Calculated properties

## non-crystalline InGaZnO₄, In atom (with a share of the trapped electrons; neighbours O at 2.06, 2.14 and 2.25 Å; nearest metal Ga at 2.68 Å; 2.27 Å from the defect) at an O vacancy (charge 0; the missing O was bonded to 1 In, 1 Ga and 2 Zn; nearest metals Ga at 1.8 Å, In at 2.3 Å, Zn at 2.5 Å, Zn at 2.5 Å and Zn at 3.2 Å)
LAK on r²SCAN geometries results
remark: such values missed their lab check, which had only other elements; a learned potential made the glass
¹¹⁵In NQCC (C_Q): -429 MHz
ηQ: 0.44

## amorphous In2O3, In atom (bonded to 4 O; to 5 O without the defect; 2.36 Å from the defect) at an O vacancy holding one H (charge +1; as H on metal; the missing O was bonded to 4 In; nearest metals In at 2.2 Å, In at 2.2 Å, In at 2.4 Å, In at 2.6 Å and In at 3.6 Å)
r2SCAN meta-GGA results
remark: such values missed their lab check, which had only other elements; a learned potential made the glass; includes a lasting rearrangement of the glass; the sign means little, as η is near 1
¹¹⁵In NQCC (C_Q): 229 MHz
ηQ: 0.93

## amorphous phase of In-Ga-Zn-O with 10:1:1 cation stoichiometry, In atom (bonded to 4 O; 3.06 Å from the defect) at an O vacancy (charge 0; the missing O was bonded to 3 In; nearest metals In at 1.8 Å, In at 2.3 Å, In at 2.3 Å, In at 3.1 Å and In at 3.6 Å)
r2SCAN meta-GGA results
remark: such values missed their lab check, which had only other elements; a learned potential made the glass; it may ionize in a larger cell
¹¹⁵In NQCC (C_Q): 185 MHz
ηQ: 0.39

## amorphous phase of In-Ga-Zn-O with 4:1:1 cation stoichiometry, In atom (bonded to 6 O; 4.00 Å from the defect) at interstitial H (charge -1; as H on metal; nearest metals Zn at 1.6 Å, In at 1.8 Å, In at 3.0 Å, Ga at 3.2 Å and In at 3.2 Å)
LAK on r²SCAN geometries results
remark: such values missed their lab check, which had only other elements; a learned potential made the glass; usually not the lowest form at this charge
¹¹⁵In NQCC (C_Q): -101 MHz